Simulation summary

r2SCAN gives Cd-site Se in stannite Cu₂CdGeTe₄ (site fraction 1/4) a mean distance from the doped site to its 4 nearest neighbours of 3.005 Å and a change in volume per atom of 0.577 %. rSCAN gives a neutral vacancy on the Sb sublattice (next to 4 Ag and 2 Sn) in AgSn₄Sb₅ (I4/mmm, #139) (50-atom cell, chemical potentials of the pure elements) (remark: doubtful: it includes the strain energy of another functional's geometry) a formation energy of 0.06 eV. PET-OMAD-S (machine-learned potential) gives Mg₄Pt₅Al (P4/mmm, #123) a shear modulus (Hill average) of 62.16 GPa, a Young's modulus (Hill average) of 161.8 GPa, an elastic constant C11 of 220.9 GPa, an elastic constant C12 of 84.98 GPa, an elastic constant C13 of 109.7 GPa and an elastic constant C33 of 176.5 GPa. r2SCAN gives Zr₂WTi₂C₅ (R3m, #160) a density of states within about 0.4 eV of the Fermi level of 0.235 states/eV per atom. GLLB-SC predicts that cobalt(III) chloride (C2/m, #12) (remark: doubtful) has a hole mass (harmonic mean over directions) of 3.334 m_e. PBEsol predicts that ScHf₃Pt₂ (Pmc2₁, #26) has a density of states within about 0.4 eV of the Fermi level of 0.648 states/eV per atom, a shear modulus (Hill average) of 47.48 GPa, a Young's modulus (Hill average) of 128.1 GPa, a Poisson's ratio (Hill average) of 0.348, a longitudinal speed of sound in a polycrystal of 3.878 km/s and a transverse speed of sound in a polycrystal of 1.871 km/s. rVV10 predicts that a neutral Se vacancy (site 2 of 4) in InBi4Se7 (P-3m1) (36-atom cell, from the pure elements) has a formation energy of 1.25 eV. r2SCAN gives a neutral B-on-C antisite defect in LaCoBC (P4/nmm, #129) (32 atoms per supercell) a mean outward shift of the defect site's first shell of neighbours of 1.336 Å and a largest shift of a host atom of 1.336 Å.